First-principles data

Pt<sub>3</sub>SnS<sub>2</sub>Se<sub>6</sub> (space group #156), point defect V<sub>Se</sub><sup>0</sup> (site 5 of 6), 36-atom supercell, referenced to the pure elements by r2SCAN+D3(BJ)-ATM (remark: doubtful: it includes the strain energy of another functional's geometry) => defect formation energy 2.07 eV
Ba2SrTi3O9 (space group Amm2), neutral O vacancy (site 1 of 6), 30-atom cell, from the pure elements by DFT (PBEsol) => defect formation energy 5.28 eV